1. trigonal Ba3SrGe2O8 [P-3m1]: r2SCAN meta-GGA oxygen 2p occupation number per atom 5.2, barycentre of the filled part of the O 2p band referenced to the valence band edge Ev -1.30 eV
2. orthorhombic Mn-Au compound MnAu2 [Cmcm]: r2SCAN meta-GGA computed SOC-corrected band gap 0.00 eV